Task: estimate the r²SCAN on r²SCAN+rVV10 geometries result for intact adsorbed AsH3 on hydroxyl-covered monoclinic ZrO2(-111) with a bridging OH density of 4.5 × 10¹⁴ cm⁻² (adsorbate coverage of 0.75 per nm²).
Answer: vacuum-level shift upon adsorption (vs. the adsorbate-free surface) -0.20 eV

Task: estimate the r²SCAN+rVV10 result for Sb_5 cluster on monolayer MoSe2 (most stable cluster geometry obtained, surface reaction not included) (remark: this method missed its lab check).
Answer: energy per atom to break the cluster up completely into isolated adatoms on the surface 2.01 eV, detachment energy of one atom to an isolated adatom 1.46 eV, binding energy per atom relative to free atoms (positive = bound) 2.28 eV and energy to split into supported clusters of 3 and 2 atoms 2.35 eV

Q: What does GGA-PBEsol give for the band of the scissor of NH2 bonded to Si (4 modes per cell) at the reacting site before the step N-H* + SiMe3(NMe2) → N-SiMe3* + HNMe2 on amorphous Si3N4 with 4.3 NH2 and 4.3 NH per nm² (1.2 nm² cell) (remark: not checked against measurements; one small patch, and a learned potential made the glass)?
A: The IR band intensity per simulation cell (electric field along the surface normal) is 91 km/mol.

Task: estimate the PBEsol on rescaled r²SCAN geometries result for oxygen trapped by the aluminum vacancy in PtAl2 (space group Fm-3m, No. 225) (remark: not checked against measurements; the lowest interstitial has a host atom off its site, which may take a high barrier to reach; in the undisturbed crystal it would dissolve less, bind to vacancies more strongly and perhaps move faster).
Answer: common logarithm of the vacancy content per matrix atom that puts half of the O in O–vacancy complexes at 100 °C -4.9, common logarithm of the vacancy content per matrix atom that puts half of the O in O–vacancy complexes at 400 °C -2.6 and common logarithm of the vacancy content per matrix atom that puts half of the O in O–vacancy complexes at 800 °C -1.5

Q: What does RPBE//rev-vdW-DF2 give for RhCl(PF3)2 adsorbed on CH3-precovered Rh(211) with 7.9 CH3 per nm² (slab cell with a surface area of 1.78 nm²) (remark: the same calculation in rev-vdW-DF2 missed its lab check on clean surfaces; the layer rearranges into a higher form than its reference, and a lower one may exist; a pose with a barely broken bond is lower; an adsorbed state may be short-lived; a bond is so stretched that an adsorbate may be little more than its pieces; it may split as it lands; the search may have missed a lower arrangement of the layer)?
A: The change in E_ads with respect to the pristine surface (positive = less strongly bound) is 4.83 eV.

Q: What does r²SCAN give for the Mg_Hf-H_i associate in monoclinic HfO2 (spin-polarized, total moment 1 μB at charge state 0 and 0 μB at charge state -1) (remark: one charge is never the lowest (negative U); the host also self-traps holes; such energies were too low in their lab check)?
A: The vertical photoionization energy for hole emission from charge state 0 is 1.34 eV.

Q: What does r²SCAN+rVV10//rev-vdW-DF2 give for the reaction NiCp(NO)* → Ni(Cp)* + NO* on Ni-terminated δ-Ni2Si(100) (axes b < a < c) precovered with 2.9 N(CH3)2 per nm² (slab cell with a surface area of 1.05 nm²) (remark: the same calculation in rev-vdW-DF2 missed its lab check on clean surfaces' barriers; the layer rearranges into a higher form than its reference, and a lower one may exist; an adsorbate's ring lies on the surface, and has nearly left its metal; the barrier may be too high, as the path starts above the reactants' lowest state)?
A: The reaction barrier measured from the adsorbed reactant is 0.50 eV.

Task: estimate the harmonic transition-state theory on RPBE//rev-vdW-DF2 result for the reaction cyclo[C(CH2CH)CHCHCHCH]* + O* → cyclo[C(CH2C)CHCHCHCH]* + OH* on Ir(100).
Answer: log10 of the site-normalized backward rate constant in s⁻¹ at unit coverages, 300 °C 7.6

Task: estimate the r²SCAN on HSE06 geometries result for In on Ga's site next to S on O's site in beta-Ga2O3 (space group C2/m) (charge +1, spin 1/2, on the O site with 3 Ga at a mean 1.91 Å and the Ga site with 6 O at a mean 2.00 Å, about C1 symmetry, nucleus: Ga with 5 O at 1.93 to 2.08 Å and 1 S at 2.34 Å, 2.34 Å from the atom with the most spin) (remark: this charge is never the stable one).
Answer: nuclear quadrupole coupling constant (NQCC) of gallium-69 -8.53 MHz and Voronoi atomic spin population ρ -0.001 electrons

Q: What does r²SCAN give for monoclinic (P21/c) HfO2 where La occupies 12.5% of the cation sites and F occupies 6.25% of the anion sites (fully relaxed, single Hf28La4O60F4 SQS) (remark: not checked against measurements)?
A: The average high-frequency dielectric constant ε∞ is 4.39.

Q: What does DD-PBE0 on HSE06 geometries give for the N_O-Zn_Sn associate in rutile SnO2 (space group P42/mnm, No. 136) (defect charge -2, electron spin 1/2, point symmetry close to C_2v)?
A: The total spin-up minus spin-down population of the N atoms is 0.94 electrons, the total spin-up minus spin-down population of the O atoms is 0.07 electrons, the total spin-up minus spin-down population of the Sn atoms is -0.01 electrons and the total spin-up minus spin-down population of the Zn atoms is 0.00 electrons.

Task: estimate the GGA-PBEsol result for a 5-atom Nb cluster on the bare (001) surface of tetragonal, β-Mo2N-type W2N (most stable cluster geometry obtained, surface reaction not included) (remark: the same calculation in r2SCAN+rVV10 missed its lab check; rests on an intact structure that is metastable against reacting with the surface; the program warned about an electronic state; the surface is metastable, as it has a lower form).
Answer: binding energy per atom relative to free atoms (positive = bound) 7.13 eV

Task: estimate the r²SCAN result for the C_B-O_N associate in h-BN (space group P63/mmc, No. 194) (at the measured lattice, charge 0, Cs symmetry, atom: the defect's O, with 2 B as neighbours).
Answer: highest local vibrational mode (LVM) frequency with only this atom allowed to move 893 1/cm, ν̃_E (intermediate-stiffness axis, all other atoms fixed) 648 1/cm and Einstein wavenumber along the softest principal axis (all other atoms fixed) 363 1/cm

Task: estimate the harmonic transition-state theory on RPBE//rev-vdW-DF2 result for the reaction Ru(PhEt)(chd)* + O* → Ru(chd)* + cyclo[C(CH2CH3)CH(O)CHCHCHCH]* on Ru(10-11) (PhEt: ethylbenzene, chd: 1,3-cyclohexadiene) (remark: an adsorbate's ring lies on the surface, and has nearly left its metal; a lower path, on which other bonds change too, may exist; only an estimate, as no saddle converged).
Answer: log10 of the site-normalized backward rate constant in s⁻¹ at unit coverages, 300 °C -5.9

Task: estimate the HSE06 result for the point defect P_i in B1 MgO (charge state -1).
Answer: minimum phosphorus–oxygen separation r_min 1.63 Å, P–O stretching force constant for the nearest O atom 30.7 eV/Å², phosphorus–magnesium distance for the 3 closest magnesium neighbors 2.21 Å, harmonic phosphorus–magnesium stretch constant for the 3 closest magnesium atoms 13.5 eV/Å², d(P–Mg) for the 4th–6th nearest Mg atoms 2.40 Å and radial spring constant between phosphorus and the 4th to 6th closest magnesium atoms 5.1 eV/Å²

Q: What does r²SCAN give for F_O-substituted α-Ga2O3 (R-3c) at an F fraction of 1.04% on the O site, 6.5×10²⁰ cm⁻³ (neutral dopants in a periodic supercell, undoped r2SCAN lattice parameters, without SOC) (remark: not checked against measurements)?
A: The Fermi level position above the CBM is 0.882 eV.

Q: What does rev-vdW-DF2 give for an ordered monolayer of the thiol C6HF5S (R-SH → RS* + ½ H2, R = pentafluorophenyl) on pristine (110) facet of W (remark: not checked against measurements; a small difference, which magnifies errors; at one density or more, a packing with broken molecules is lower, so the layer may not last)?
A: The energy change per molecule added on taking the packing density from 2.83 to 3.54 per nm² (negative if energy is released) is -2.4 eV and the energy change per molecule added on taking the packing density from 3.54 to 4.04 per nm² (negative if energy is released) is -2.3 eV.

Task: estimate the transition-state theory on ωB97M-V//r²SCAN+rVV10 result for the reaction Ge-H* + Si2Cl6 → Ge-Si(SiCl3)Cl2* + HCl (ligand exchange on a hydrogen-ended surface; SiCl3 = trichlorosilyl) on 2×1-reconstructed Ge(100) with each dimer atom terminated by one H (in-plane supercell area 1.28 nm²) (remark: not checked against measurements).
Answer: log10 k (s⁻¹) for barrier crossing from the adsorbed state, 300 °C -3.1 and log10 k (s⁻¹) for barrier crossing from the adsorbed state, 400 °C -0.7

Q: What does PBEsol on HSE06 geometries give for the Si_Ga-V_P associate in zinc-blende GaP (charge -1, spin 1/2, about C1 symmetry, nucleus: Ga with 4 P at 2.36 to 2.37 Å, 3.99 Å from the atom with the most spin) (remark: a lower, rearranged state exists; the isotropic part lacks core polarization)?
A: The Fermi contact term for ⁶⁹Ga is 130 MHz and the ⁶⁹Ga anisotropic hyperfine parameter b (A∥ = a + 2b) is 5.82 MHz.

Task: estimate the r²SCAN-D4//ωB97X-D3(BJ) result for gaseous MnCp(CO)(NH3) (name: ammine(carbonyl)(cyclopentadienyl)manganese) (remark: a ground state's spin is unsure).
Answer: electronic energy of the quintet relative to the triplet 0.51 eV

Task: estimate the LAK on r²SCAN geometries result for an O atom (bonded to 2 In and 2 Zn; 2.65 Å from the defect) at an O vacancy with two H 4.3 Å away (charge 0; as two H on metals; the missing O was bonded to 4 In; the metals nearest to the vacant site are In at 2.2 Å, In at 2.7 Å, In at 2.7 Å, In at 2.9 Å and Zn at 3.0 Å) in indium zinc oxide (amorphous, 1 In per 2 Zn) (remark: such values missed their lab check; a learned potential made the glass; includes a lasting rearrangement of the glass).
Answer: C_Q(¹⁷O) 2.52 MHz

Task: estimate the r²SCAN molecular dynamics result for the recoil ejection of H2S from the surface of monolayer of MoS2, then modified (added H: 8.6 per nm²) (kick along the outward normal to the group H2S as a whole, which has 1 S-Mo bond to the surface and whose S lies 0.66 Å below the highest atom, 1.40 nm² cell at 0 K, one trajectory after a recoil of 0.1942 eV).
Answer: E_kin,⊥(H2S) at t = 57.99 fs 0.09 eV, E_kin,⊥(H2S) at t = 130.59 fs 0.10 eV, E_kin,⊥(H2S) at t = 185.59 fs 0.23 eV, E_kin,⊥(H2S) at t = 225.19 fs 0.33 eV, E_kin,⊥(H2S) at t = 260.39 fs 0.35 eV and E_kin,⊥(H2S) at t = 297.79 fs 0.33 eV

Task: estimate the PBE0-D3(BJ)/SMD//B3LYP-D4 result for the aqueous cleavage of the Si-H bond of Si(SiH3)(OH)2-H (a cluster model of silicon) by water (helped by NH3) (3 further explicit waters, etchant at 1 mol/L, associative path) (remark: this method missed its lab check).
Answer: ΔG‡ at 25 °C (maximum rise in G from the reactants or any prior minimum) 57.5 kJ mol⁻¹ and log10 k (Eyring, per bond, k in s⁻¹, 25 °C, 1 M etchant) 2.7

Q: What does HSE06 give for the F_O-F_O associate in rutile (TiO2) (charge +1, spin 1/2, about C1 symmetry, nucleus: Ti with 6 O at 2.01 to 2.04 Å, with the most spin) (remark: hardly checked against measurements for such a metal; this charge is never the stable one; the orbital term is left out, and may be large)?
A: The dipolar hyperfine constant T for ⁴⁷Ti (A∥ = a_iso + 2T) is 13.2 MHz.